Simulation summary

r²SCAN+rVV10 predicts that H2 adsorbed on amorphous MoO3 with 4.1 OH per nm² (a model of molybdenum's native oxide), carrying the product of MoOCl4 → MoOCl3* + Cl* (A = 1.46 nm² per cell) (remark: not checked against measurements; one patch of a glass that a learned potential made; the precursor's own reaction is doubtful) has a molecular E_ads, negative for exothermic adsorption of -0.02 eV.
rev-vdW-DF2//r²SCAN+rVV10 gives GaCl3 adsorbed on a-HfO2 with a surface OH coverage of 6.7 per nm² (A = 1.19 nm² per cell) (remark: not checked against measurements; includes a surface proton's move; one patch of a glass that a learned potential made) a molecular E_ads, negative for exothermic adsorption of -2.05 eV.
rev-vdW-DF2//r²SCAN+rVV10 predicts that Mo(CO)6 adsorbed on TiN (100), bare (A = 1.16 nm² per cell) (remark: not checked against measurements) has a molecular E_ads, negative for exothermic adsorption of -1.10 eV.
HSE06-D3(BJ)//r²SCAN+rVV10 gives MoCl5 adsorbed on H-terminated Si(110) (one H per top-layer Si atom) (A = 1.25 nm² per cell) (remark: not checked against measurements; its electronic state is in doubt) a molecular E_ads, negative for exothermic adsorption of -0.62 eV.
rev-vdW-DF2//r²SCAN+rVV10 predicts that Mo(CO)6 adsorbed on Cu(100), with half a layer of Cl in fourfold hollows (c(2×2)) (1.01 nm² cell) (remark: not checked against measurements) has a molecular E_ads, negative for exothermic adsorption of -0.32 eV.
optB88-vdW//r²SCAN+rVV10 gives tetrakis(dimethylamido)hafnium adsorbed on a full inhibitor layer of butylphosphonic acid (bound by BuPO3H2 → PC4H10O3* + ½ H2; 4.8 per nm²) on bare platinum(111) (A = 1.67 nm² per cell) (remark: not checked against measurements) a molecular E_ads, negative for exothermic adsorption of -1.38 eV.
ωB97M-V//r²SCAN+rVV10 gives (1-ethyl-1,4-cyclohexadiene)(ethylbenzene)ruthenium adsorbed on dried amorphous SiO2, with strained, exposed Si and 1.4 free OH per nm² (1.45 nm² cell) (remark: not checked against measurements; a lower, reacted state exists; one patch of a glass that a learned potential made; the slab has a lower form) a molecular E_ads, negative for exothermic adsorption of -1.12 eV.
r²SCAN+rVV10 predicts that bis(N,N'-diisopropylacetamidinato)cobalt adsorbed on bare ruthenium(0001) (A = 1.57 nm² per cell) (remark: the adsorbed molecule has a nearly broken bond) has a molecular E_ads, negative for exothermic adsorption of -4.34 eV.
r²SCAN+rVV10 gives H2 adsorbed on amorphous Ta2O5 with adsorbed O-MoH(C5H5)2* (OH density 4.7 per nm²) from the reaction of molybdenocene dihydride with O-H* that releases H2 (A = 1.27 nm² per cell) (remark: not checked against measurements; one patch of a glass that a learned potential made; the precursor's own reaction is doubtful; the slab has a lower form) a molecular E_ads, negative for exothermic adsorption of -0.08 eV.
rev-vdW-DF2//r²SCAN+rVV10 predicts that tricarbonyl(cycloheptatriene)molybdenum adsorbed on a full inhibitor layer of butylphosphonic acid (bound by BuPO3H2 → PC4H10O3* + ½ H2; 5.4 per nm²) on bare tungsten(110) (A = 1.48 nm² per cell) (remark: not checked against measurements) has a molecular E_ads, negative for exothermic adsorption of -0.55 eV.
optB88-vdW//r²SCAN+rVV10 gives MoF6 adsorbed on bare NiSi(010), in the setting Pnma, whose b is the shortest axis (1.13 nm² cell) (remark: not checked against measurements; a lower, reacted state exists; the adsorbed molecule has a nearly broken bond; the slab has a lower form) a molecular E_ads, negative for exothermic adsorption of -2.77 eV.
HSE06-D3(BJ)//r²SCAN+rVV10 predicts that MoO2Cl2 adsorbed on a full inhibitor layer of (dimethylamino)dimethyl(3,3,3-trifluoropropyl)silane (bound by SiMe2(C2H4CF3)(NMe2) + H* → SiC5H10F3* + C2H7N; 1.8 per nm²), less one molecule per cell, on a-Al2O3 with a surface OH coverage of 7.2 per nm² (A = 1.11 nm² per cell) (remark: not checked against measurements; one patch of a glass that a learned potential made; the slab has a lower form) has a molecular E_ads, negative for exothermic adsorption of -1.61 eV.
HSE06-D3(BJ)//r²SCAN+rVV10 predicts that MoO2Cl2 adsorbed on a full inhibitor layer of trimethoxy(propyl)silane (bound by Si(nPr)(OMe)3 + H* → SiC5H13O2* + CH4O; 2.0 per nm²) on amorphous WO3 with an OH density of 4.1 nm⁻², as a model of native W oxide (A = 1.46 nm² per cell) (remark: not checked against measurements; one patch of a glass that a learned potential made) has a molecular E_ads, negative for exothermic adsorption of -0.74 eV.
rev-vdW-DF2//r²SCAN+rVV10 gives tetrakis(dimethylamido)hafnium adsorbed on a full inhibitor layer of aniline (bound by aniline → C6H6N* + ½ H2; 3.9 per nm²), less one molecule per cell, on O-precovered Mo(110) (θ = 0.5 ML, threefold hollows, 2×1 structure) (A = 1.82 nm² per cell) (remark: not checked against measurements) a molecular E_ads, negative for exothermic adsorption of -0.72 eV.
rev-vdW-DF2//r²SCAN+rVV10 predicts that bis(dimethylamino)dimethylsilane adsorbed on bare cubic TaN(100), distorted (1.54 nm² cell) (remark: not checked against measurements; a structure isn't fully relaxed; its electronic state is in doubt; the ideal slab's distortion is peculiar to this cell) has a molecular E_ads, negative for exothermic adsorption of -2.05 eV.